Calculated properties

## amorphous 87SiO2·10.2Y2O3·2.8La2O3
a learned potential results
dens.: 2.926 g/cc
number density: 68.001 atoms/nm³
average cation coordination number: 4.522